{"compound": "perovskite NaOsO3(100) surface", "system": "8.0 Å slab", "method": "MACE-MPA-0 (machine-learned potential)", "surface energy [J/m2]": 1.0}
{"compound": "monoclinic HfZr2TiTe8", "space_group": "P2/m", "system": "point defect Sb_{Te} (next to 1 Ti and 2 Zr), 1 of 16 replaced", "method": "optB86b-vdW", "remark": "doubtful: it includes the strain energy of another functional's geometry", "substitution energy [eV]": 1.1}
{"compound": "hexagonal Zr3Ti3GaSb2", "space_group": "P-62m", "system": "neutral point defect Sb_{i}, 27 atoms per supercell", "method": "DFT (r2SCAN)", "density of states within about 0.4 eV of the Fermi level [states/eV per atom]": 0.642}
{"compound": "monoclinic Ba4NiSbO8", "space_group": "P2/m", "method": "hybrid DFT (HSE06)", "remark": "doubtful", "calculated widest gap near the Fermi level [eV]": 1.594}